Calculated properties

GGA-PBEsol gives the Hg3Zn2Te5 (100) surface (C2) (20.0 Å film) an electron affinity of 4.54 eV. r²SCAN+rVV10 gives TiCoNiZn (I-4m2) a volume of 11.9 Å³/atom. r2SCAN meta-GGA predicts that a lutetium atom occupying an ytterbium lattice site (Lu_Yb) (3-fold site) in Yb5Cu2Cd (Fmmm) (1 in 20) (remark: doubtful: it includes the strain energy of another functional's geometry) has a substitution energy of 0.31 eV. HSE06 hybrid DFT predicts that Pt5SiBi (P4/mmm) (remark: doubtful: the average over energy may be far from the value at the Fermi level itself, and can even change the other way) has a density of states within about 0.4 eV of the Fermi level of 0.368 states/eV per atom. mBEEF predicts that the AuAg4Al (100) surface (Cmmm) (7.8 Å film) has a density of states within about 0.2 eV of the Fermi level of 0.370 states/eV per atom. SG4 predicts that the Ba2IrO3 (010) surface (Immm) (6.0 Å film) has a density of states within about 0.2 eV of the Fermi level of 0.694 states/eV per atom. r²SCAN+SOC gives LaSm3N4 (Pm-3m) (remark: doubtful: the cells may be in different spin or electronic states, so their differences needn't come from the stated change) a density of states within about 0.4 eV of the Fermi level of 0.765 states/eV per atom. r2SCAN meta-GGA gives the (110) surface of MnFeAl (P4/nmm) (7.9 Å film) (remark: doubtful: the cell isn't fully relaxed) a surface energy of 2.17 J/m2.